Simulation summary

Within RPBE ΔSCF on r2SCAN+rVV10 geometries, a surface Co atom (bonded to 9 Co, and to Mo of the adsorbate; level with the adsorbate-free surface's top heavy atom; one of 2 alike) beside the adsorbed product of the step MoCl3* → MoCl2* + Cl* (earlier: MoCl5 dissociates at its bond to Cl, then the fragment gives Cl to the face) on adsorbate-free Co (0001) facet (coverage 1.19 per nm²) (remark: its lab check passed, but had no case like this; its calibration, in a metal, may not carry over; the product may have lower forms; about the mean of a spin-split line) is found to have an EB(Co 2p3/2) (EF = 0, calibrated to one experimental line) of 778.62 eV. Within r2SCAN ΔSCF on r2SCAN+rVV10 geometries, a Co atom (bonded to 7 C, and to Hf of the surface) of intact adsorbed CoCp(CO)2 on clean monoclinic HfO2(-111) surface (coverage 0.76 per nm²) (remark: its lab check passed, but had no case like this; its calibration, in a metal, may not carry over; less sure for a transition metal in a compound) is found to have a Co 2p3/2 core-level binding energy (CLBE, from the surface's pre-adsorption vacuum level, aligned to one measured peak) of 785.33 eV. A Co atom (bonded to 7 C, and to Si of the surface) of intact adsorbed CoCp(CO)2 on pristine β-Si3N4(0001) (coverage 0.67 per nm²) was studied in PBEsol ΔSCF on r2SCAN+rVV10 geometries (remark: its lab check passed, but had no case like this; the surface is metastable, as it has a lower form; its calibration, in a metal, may not carry over; less sure for a transition metal in a compound), where its Co 2p3/2 core-level binding energy (CLBE, from the surface's pre-adsorption vacuum level, aligned to one measured peak) equals 785.80 eV.